a mean-field microkinetic model on optB88-vdW//rev-vdW-DF2 (worse than guessing on published processes) predicts that thermal ALD of Cu on Cu(111) from Cu(P(CH3)3)(acac), then HI, then H2 (doses: 10 Pa for 2 s then 100 Pa for 10 s then 100 Pa for 10 s, with 5 s purges, acac: acetylacetonate) (remark: this model missed its lab check; the model has no sink for the precursor's carbon, so any that stays limits growth; unlimited, CVD-like growth from an endless supply of gas) has a net Cu loading per cycle at T = 100 °C of 58000 atoms/nm², a net Cu loading per cycle at T = 200 °C of 46000 atoms/nm² and a net Cu loading per cycle at T = 300 °C of 5300 atoms/nm².